Simulation summary

1. ScTi2Zn6 (space group P6/mmm, hexagonal): AM05 DOS within ~0.2 eV of E_F 0.818 states/eV per atom
2. Ba2Au (space group P-3m1, trigonal): r2SCAN DOS within ~0.2 eV of E_F 0.828 states/eV per atom, mean Fermi speed 4.300 10⁵ m/s, direction-averaged ω_p 2.996 eV, in-plane Drude plasma frequency 2.910 eV, free-carrier plasma energy in the c direction 3.159 eV, ρ × λ (directional average) 25.76 10⁻¹⁶ Ω m²